First-principles data

Calculations on hcp Li with PBEsol yield a product of resistivity and electron mean free path in the ab plane of 9.383 10⁻¹⁶ Ω m², a c-axis resistivity–mean free path product of 9.915 10⁻¹⁶ Ω m² and a total energy with respect to the body-centered cubic phase of -1.88 meV/atom.
Calculations on ZrTe2 (space group P-3m1) with PBE+D3(BJ) yield a product of resistivity and electron mean free path in the ab plane of 21.98 10⁻¹⁶ Ω m² and a c-axis resistivity–mean free path product of 62.47 10⁻¹⁶ Ω m².
With PBE, we obtain for trigonal NbAlN2 (space group P3m1) (same cell size and shape as WAlN2) a product of resistivity and electron mean free path in the ab plane of 15.91 10⁻¹⁶ Ω m² and a c-axis resistivity–mean free path product of 12.74 10⁻¹⁶ Ω m².